Computed values

amorphous La–Ti–Zr–Hf–O (17.8 at.% La, 8.3 at.% Ti, 5.8 at.% Zr, 4.4 at.% Hf and 63.7 at.% O)
functional: r2SCAN+rVV10
remark: a learned potential made the glass
density: 6.08 g/cm³

amorphous Zn50Mg29Ge16Sn5 oxide
functional: r2SCAN+rVV10
remark: a learned potential made the glass
density: 4.707 g/cm³
Young's modulus: 92.323 GPa
mean coordination of the cations: 4.407
mean bond length: 1.968 Å
formation energy: -1.973 eV/atom